Calculated properties

Crystal; Symmetry; System; Functional; Remark; Result
α-quartz GeO2; -; vacancy-mediated F diffusion on the O sublattice, +1 charge state; HSE06; "r2SCAN's value in the smaller cell, where this and the later corrections are taken, differs from the larger cell's by 0.23 eV; this method missed its lab check"; migration barrier (in all three dimensions) 3.64 eV
VSbS4; C2/m, No. 12; neutral vacant S site (Va_{S}), 4i, frac. coords. 0.38 0 0.73, μ_S at the S-rich limit; r²SCAN+rVV10; -; formation energy 1.59 eV
HgZnS2; P-4m2, No. 115; (112) facet, top layer S, then HgZn; r2SCAN; -; tensile surface stress averaged over directions 0.1 N/m
InVO4; Cmcm, No. 63; (110) facet, top layer O, then V and 2 O; r2SCAN; -; "filled surface states above valence top 1.39 eV; empty surface states below conduction bottom 0.15 eV; tensile surface stress averaged over directions -0.4 N/m"
Ca3Pd7Si4; C2/m, No. 12; (001) facet, top layer a half-occupied layer of Si, then Pd; r2SCAN; -; work function 3.54 eV
quadruple perovskite CaCu3Ru4O12; -; (100) facet, top layer 2 O, then 2 O and 4 Ru; r2SCAN; -; work function 4.80 eV
Si2ON2; Cmc21; interstitial Si; HSE06; -; "zero phonon line (hole capture at charge 0) 3.85 eV; relaxation energy (hole capture at charge 0) 1.63 eV; mean phonon energy (hole capture at charge 0) 59 meV; lower bound on the Huang Rhys factor (hole capture at charge 0) 27.4; classical barrier to nonradiative capture (hole capture at charge 0) 0.76 eV; emission peak if radiative (hole capture at charge 0) 2.22 eV"
In4AsP3; P-43m, No. 215; (110) facet, top layer In2P2, then In2AsP, from the bulk band edges; HSE06; -; ionization potential 5.49 eV
AgCuIn2S4; I-42m, No. 121; Cu-site Mg (Mg_{Cu}), growth conditions most conducive to defect formation; r²SCAN with HSE06 band edges; further charges may be stable; "formation energy with Fermi level at valence band top (charge +1) -0.47 eV; formation energy with Fermi level at valence band top (charge 0) 0.60 eV"
CaPdSn2; Cmcm; (100) surface, ending in CaPdSn2 over CaPdSn2; r2SCAN; -; tensile surface stress averaged over directions 1.7 N/m
ErBi2O4Cl; P4/mmm, No. 123; vacant Bi site (Va_{Bi}); HSE06; 4f levels left out; "transition level above valence band (+3/+2) 0.19 eV; transition level below conduction band (+3/+2) 2.26 eV; transition level above valence band (+2/+1) 0.88 eV; transition level below conduction band (+2/+1) 1.57 eV; transition level above valence band (+1/0) 1.18 eV; transition level below conduction band (+1/0) 1.27 eV"
Bi3IrO7; P-1, No. 2; -; r2SCAN; -; magnetic moment 0.00 μB/atom
Ag2SnGeS4; Pmn21; Ge on Sn's site; r²SCAN with HSE06 band edges; -; emission width at 300 K (hole capture at charge -2) 0.45 eV
Sr7Zr(BO3)6; R-3; self-trapped hole; r2SCAN; -; "trapping energy 1.04 eV; level above valence band 2.47 eV; distortion energy 1.43 eV"
IrIn2; Fddd, No. 70; (001) facet, top layer In, then Ir and, on the other side, top layer 2 In, then In; r2SCAN; -; "mean surface energy 0.94 J/m²; mean tensile surface stress averaged over directions 1.4 N/m"
bismuthinite (Bi2S3); Pnma; (101) surface, ending in S over S, from the bulk band edges; HSE06; -; ionization potential 6.58 eV
AlN; -; S-Be pair (S_{N}–Be_{Al}); HSE06; at or just beyond a band edge in HSE06; "transition level above valence band (0/-1) 5.77 eV; transition level below conduction band (0/-1) -0.17 eV"
Y2Mo4O15; P21/c, No. 14; H at an interstitial site (H_{i}), growth conditions most conducive to defect formation; r²SCAN with HSE06 band edges; further charges may be stable; formation energy with Fermi level in mid gap -0.05 eV
La4Cu3MoO12; P21/m, No. 11; (001) facet, top layer O, then La2MoO5; r2SCAN; -; surface energy 0.82 J/m2
CaSn; Cmcm, No. 63; (001) facet, top layer CaSn, then CaSn; r2SCAN; -; "outer atoms move out from slab middle (Ca) 0.17 Å; outer atoms move out from slab middle (Sn) 0.27 Å"
Ba3W2O9; R-3c, No. 167; Ba-site Y (Y_{Ba}); HSE06; -; "transition level above valence band (+1/-1) 3.87 eV; transition level below conduction band (+1/-1) 1.14 eV"
Cu2ZnSiS4; Pc, No. 7; Zn-site Li (Li_{Zn}); HSE06; -; "transition level above valence band (0/-1) 0.17 eV; transition level below conduction band (0/-1) 2.88 eV"
Co2Mn3O8; Pmn21; (100) surface, ending in Mn (out of MnO) over O (out of MnO) and O; r²SCAN+U; -; outer atoms move out from slab middle (Mn) -0.11 Å
BiSb3Te6; R3m, No. 160; (0001) facet, top layer Te, then Sb, Te, Sb, Te, Te and Bi, from the bulk band edges; r²SCAN+rVV10; -; electron affinity 4.44 eV
MgMo2O5; Cmcm, No. 63; (001) facet, top layer O, then Mo; r²SCAN+U; -; surface energy 1.01 J/m2
Cu2Se; C2/m; -; r²SCAN+rVV10; -; "layer thickness between outermost nuclei 3.96 Å; layer spacing in the crystal 6.78 Å; shortest contact between layers 3.67 Å"
Ba4Mn3ScO12; R-3m, No. 166; (0001) facet, top layer a half-occupied layer of Sc, then 3 O; r2SCAN; -; tensile surface stress averaged over directions -0.4 N/m
BaSiF6; R-3m; (11-20) surface, ending in 2 F over BaSiF2; r2SCAN; -; surface energy 0.33 J/m2
CuHg2AlS4; I-4, No. 82; (110) facet, top layer a half-occupied layer of CuHg, then S; r2SCAN; -; "outer atoms move out from slab middle (Cu) -0.80 Å; outer atoms move out from slab middle (Hg) -0.77 Å"
Rb2UF6; Cmcm, No. 63; (021) facet, top layer F, then Rb and 3 F and, on the other side, top layer F, then Rb and 2 F; r²SCAN+U; -; "mean surface energy 0.26 J/m²; mean tensile surface stress averaged over directions 0.3 N/m"
Sr3AlSb3; Cmce, No. 64; neutral vacant Al site (Va_{Al}), Al-rich growth conditions; r²SCAN+rVV10; -; formation energy 2.15 eV
α-quartz SiO2; -; Zn_{i} diffusion, neutral; HSE06; -; migration barrier (along [0 0 1]) 0.09 eV